Simulation summary

LiNiBO3 [C2/c] by r2SCAN+U → largest local moment 1.68 Bohr magnetons, spontaneous magnetization 0.00 T, energy advantage of parallel spin alignment over the best alternative arrangement -2 meV per magnetic atom